vacancy-compensated Zr-doped rocksalt ZnO (Zr on 4.17% and vacancies on 4.17% of all cation sites) (fully relaxed, single Zn44Zr2O48 SQS) was studied in LDA (remark: not checked against measurements), where its cell parameter a equals 4.222 Å.
tetragonal (P42/nmc) Hf0.25Zr0.75O2:Al with Al at a cation-site fraction of 12.5% and compensating V_O at an O-site fraction of 3.12% (fully relaxed, single Zr21Hf7Al4O62 SQS) was studied in LDA (remark: the same calculation in r2SCAN+rVV10 missed its lab check; the tetragonal cell is distorted, and is tetragonal only on average), where its ⟨ε^S⟩, static relative permittivity equals 25.1, its lowest eigenvalue of the clamped static dielectric tensor equals 21.6, its intermediate principal clamped static permittivity ε^S equals 25.4 and its highest principal static k value at fixed strain equals 28.4.
Within HSE, Mg on In's site next to Zr on In's site in bixbyite In2O3 in Ia-3 (charge +1, spin 1/2, on the In site with 6 O at a mean 2.18 Å and the In site with 6 O at a mean 2.19 Å, about C1 symmetry, nucleus: In with 5 O at 2.09 to 2.19 Å, 2.58 Å from the atom with the most spin) (remark: the isotropic part lacks core polarization) is found to have a ¹¹⁵In HFC tensor principal value closest to zero of -213 MHz, a ¹¹⁵In A-tensor principal component (middle in magnitude) of -217 MHz and a ¹¹⁵In HFC tensor principal value of greatest magnitude of -219 MHz.
Within r2SCAN+rVV10 on rescaled r2SCAN geometries, P at an interstitial site in TaSi2 (tantalum disilicide) in P6222, no. 180 (energetically preferred site, P with 4 Si and 4 Ta neighbors, PH3 as the P source, H2 released) (remark: not checked against measurements) is found to have an E_sol (no ZPE) of 3.97 eV and a heat of solution with the ZPE correction calculated in r2SCAN of 3.80 eV.
Within optB88-vdW//rev-vdW-DF2, the conversion of adsorbed CH3OH to adsorbed CH3O plus adsorbed hydrogen on Rh(111) covered beforehand by 1.3 hfac per nm² (1.57 nm² cell, hfac: hexafluoroacetylacetonate) (remark: the same calculation in rev-vdW-DF2 missed its lab check on clean surfaces' barriers; the barrier may be too high, as the path starts above the reactants' lowest state; the clean surface's cell may differ in width) is found to have a transition-state energy relative to that on the clean surface, both referenced to the gas phase of -0.05 eV.
Within PBE0-D3(BJ) on r2SCAN+rVV10 geometries, the reaction As-As + HF → As-F + H-As of one molecule with one As-As bond in amorphous As2Se3 (at one 2.57 Å bond picked for a low product, with the attacked As bonded to 2 Se and 1 As, and the leaving As to 2 Se and 1 As at angles of 97° and 98° to the bond) (remark: not checked against measurements; a learned potential made the glass) is found to have a pre-reactive complex energy relative to the separated reactants (free molecule and empty glass) of -0.28 eV.
Within DD-PBE0 on HSE06 geometries, a Ti substitutional on Hf paired with a Ga substitutional on Hf in ordered Hf0.5Zr0.5O2 in Pc, no. 7 (polar orthorhombic phase, Hf and Zr in alternate (001) planes, charge 0, spin 1/2, about C1 symmetry, nucleus: Ti with 7 O at 1.85 to 2.38 Å, part of the defect, 1.85 Å from the atom with the most spin) (remark: transition-metal guests' couplings missed their lab check; a lower, rearranged state exists; much of the isotropic part may be the PAW potential's error; the orbital term is left out, and may be large) is found to have a ⁴⁷Ti isotropic hyperfine coupling constant of 3.76 MHz.
Within ωB97M-V//ωB97X-D3(BJ), the gas-phase dissociation GaMe3(py)⁻ → GaMe2(py)⁻ + CH3 (py: pyridine) (remark: not checked against measurements; a ground state's spin is unsure; spin-contaminated) is found to have an energy change on dissociation at 0 K of 3.26 eV.
Within LAK with a full core hole on r2SCAN geometries, an O atom (neighbours Zn at 1.93 Å (which has 4 O), Zn at 1.95 Å (5 O), In at 2.05 Å (5 O)) in amorphous indium gallium zinc oxide with an atomic ratio of In:Ga:Zn = 2:1:3 (sample 4, generated by quenching, no defect introduced, smeared by 1 eV, energy axis anchored to the peak position measured for ZnO) (remark: not checked against measurements; a learned potential made the glass) is found to have an absolute height of the 1st of 2 peaks in the oxygen K-edge absorption spectrum of 1.00 Mb and an O K-edge absorption cross section at the 2nd of 2 peaks of 0.90 Mb.
a C2H5 overlayer on the Al/Cu-terminated η2-CuAl(001) surface, indexed with b < c < a (surface cell area 1.23 nm²) was studied in RPBE//rev-vdW-DF2 (remark: not checked against measurements; the surface itself rearranges; a forced packing, past saturation), where its average formation energy per adsorbed species at 8.9 per square nanometre, relative to CH4 and H2 in the gas phase equals 2.49 eV.
Si (silicon) in P63/mmc, no. 194 (hexagonal-diamond structure, in shear on (0001) along [2-1-10], other stresses relaxed) was studied in r²SCAN, where its strain normal to the shear plane at 21% shear strain equals -0.4 %, its strain normal to the shear plane at 24.5% shear strain equals -0.7 %, its strain normal to the shear plane at 28% shear strain equals -1.1 % and its strain normal to the shear plane at 31.5% shear strain equals -1.7 %.
A substitutional Nb dopant in Ge (germanium) (at the measured lattice, charge -1, spin 1, about Td symmetry, nucleus: Ge with 3 Ge at 2.44 Å and 1 Nb at 2.53 Å, 2.53 Å from the atom with the most spin, mean of 4 alike) was studied in r2SCAN on HSE06 geometries (remark: a mean over unlike nuclei or directions; the isotropic part lacks core polarization), where its isotropic hyperfine coupling A_iso of the ⁷³Ge nucleus equals 14.0 MHz and its anisotropic ⁷³Ge hyperfine coupling constant b (A∥ = a + 2b) equals 0.39 MHz.
Within rev-vdW-DF2 with spin-orbit coupling, a 6-layer stack of WSe2 in AbA BcB AbA BcB CaC BcB stacking (sites lettered from the bottom, anions in capitals) (remark: not checked against measurements) is found to have a layer-projected weight of the conduction band minimum (CBM) on layer 5 from the bottom of 8 % and a layer-projected weight of the conduction band minimum (CBM) on layer 6 from the bottom of 3 %.
Within HISS, the O-site F dopant in a-InGaZnO4 (3 K/ps quench) (½F2 and ½O2 reservoirs, electron chemical potential at the CBM, O site with Ga/Zn/In bonds of 1.82/1.91/2.07 Å in the defect-free cell) (remark: a learned potential made the glass; not checked against measurements; one site in one model) is found to have a ΔE_f (charge +1) of 0.10 eV.
A Be substitutional on Ga paired with a B substitutional on Ga in GaN (gallium nitride) (charge 0, spin 1/2, about Cs symmetry, nucleus: Ga with 4 N at 1.95 Å, 4.5 Å from the atom with the most spin, mean of 2 alike) was studied in HSE, where its ⁶⁹Ga quadrupole coupling constant equals 1.84 MHz, its electric field gradient asymmetry parameter equals 0.34 and its net spin within the atom's Voronoi cell equals 0.000 electrons.
Within G0W0@ωB97X-D3(BJ)//ωB97X-D3(BJ), gaseous MoF3Cl2 (name: dichlorotrifluoromolybdenum) (remark: not checked against measurements) is found to have an ionisation energy of occupied level 13, counted from the highest, degenerate levels grouped of 16.4 eV, an ionisation energy of occupied level 14, counted from the highest, degenerate levels grouped of 16.8 eV, an ionisation energy of occupied level 15, counted from the highest, degenerate levels grouped of 17.0 eV, an ionisation energy of occupied level 16, counted from the highest, degenerate levels grouped of 17.7 eV, an ionisation energy of occupied level 17, counted from the highest, degenerate levels grouped of 17.8 eV and an ionisation energy of occupied level 18, counted from the highest, degenerate levels grouped of 18.4 eV.
an isolated Co adatom on Cu(100) whose top layer contains Ga at a fraction of 1/4 was studied in r2SCAN+rVV10 (remark: the added element's arrangement is assumed), where its d(ad–Ga), shortest, most stable site equals 2.41 Å, its adsorption height at the most stable site, measured from the clean surface's topmost atom equals 1.49 Å, its Bader partial charge at the energetically preferred site equals 0.12 e and its adatom local spin magnetic moment, magnitude, by Hirshfeld analysis at the energetically most favourable site equals 2.08 μB.
[Cu(H2O)6]²⁺ + C6H12NO4⁻ = [Cu(C6H12NO4)(H2O)2]⁺ + 4 H2O (aqueous) (ligand, in any protonation state: bicinate) was studied in PBE0-D3(BJ)/SMD//B3LYP-D4 with no outer waters (remark: the same calculation in ωB97M-V/SMD missed its lab check; the method's mean absolute error on like measurements is 10.0 log units), where its log stability constant (log₁₀ K) at 25 °C equals 22.8.
An In atom (bonded to 6 O; to 5 O without the defect; 3.36 Å from the defect) at interstitial H (charge +1; as a hydroxyl; nearest metals Zn at 2.4 Å, In at 2.6 Å, In at 2.8 Å, In at 2.8 Å and In at 3.4 Å) in non-crystalline In-Zn oxide of metal composition In:Zn = 2:1 was studied in HSE06 on r2SCAN geometries (remark: such values missed their lab check, which had only other elements; a learned potential made the glass; includes a lasting rearrangement of the glass; the sign means little, as η is near 1), where its QCC C_Q for In-115 equals 226 MHz.
Within ωB97M-V/SMD//B3LYP-D4, the cleavage of the Hf-O bond in HfF3-OSi(OH)3 (a model cluster for Hf silicate) by aqueous H3PO4 (3 additional explicit H₂O, etchant at 1 mol L⁻¹, path starting with binding of the new group at the metal center) (remark: this method missed its lab check; includes the metal's uptake of water; the metal may hold too few waters; forms with a further bridge, which can be much lower, were left out) is found to have a G(TS1) − G(separated reactants) for Hf–O formation at 25 °C of -54.1 kJ/mol and a free energy of intermediate 1 (bond not yet cleaved, new ligand other than water bound to the metal) at 25 °C with respect to the separated reactants of -59.5 kJ/mol.
Within optB86b-vdW on r2SCAN geometries, vacancy-mediated La diffusion in IrAl in Pm-3m, no. 221 (Ir-site substitutional–vacancy pair, vacancy also on the Ir site) (remark: not checked against measurements; an upper bound; activation energies built on it missed their lab check) is found to have an activation energy for migration in three dimensions of 3.73 eV and an E_saddle,max (solute hops) − E_min (solute–vacancy pair) of 0.94 eV.
Within PBE0-D3(BJ)/SMD//B3LYP-D4, the aqueous cleavage of the Si-O bond of Si(OH)3-OH by water (helped by F⁻) (3 further explicit waters, etchant at 1 mol/L, associative path) (remark: this method missed its lab check; the change with temperature is unreliable) is found to have a log10 of the Eyring rate constant per bond (s⁻¹) at 80 °C and 1 M etchant of -0.5.
Within r2SCAN+rVV10, Ag-substituted polar orthorhombic Hf0.5Zr0.5O2 with Ag on 6.25% of cation sites and 4.69% of the O sites vacant to compensate it (fully relaxed, single Hf15Zr15Ag2O61 SQS) is found to have an effective CN of O of 3.3 and a mean O bond length of 2.130 Å.
Within DD-r2SCAN, H at an interstitial site paired with a substitutional As dopant in C (carbon) in Fd-3m, no. 227 (overall spin moment 1 μB when the defect charge is +1, 0 μB when it is 0, metastable arrangement when it is 0) (remark: the pair isn't bound at some charges; such values missed their lab check) is found to have a lattice relaxation energy in charge state +1, starting from the relaxed structure of charge state 0 of 0.24 eV, a Huang–Rhys factor in charge state +1, starting from the geometry of charge state 0 of 2.3, an effective vibrational energy ħΩ of the charge +1 state along the +1/0 configuration coordinate of 101 meV, a lattice relaxation energy in charge state 0, starting from the relaxed structure of charge state +1 of 0.27 eV, a Huang–Rhys factor in charge state 0, starting from the geometry of charge state +1 of 2.9 and an effective vibrational energy ħΩ of the charge 0 state along the +1/0 configuration coordinate of 94 meV.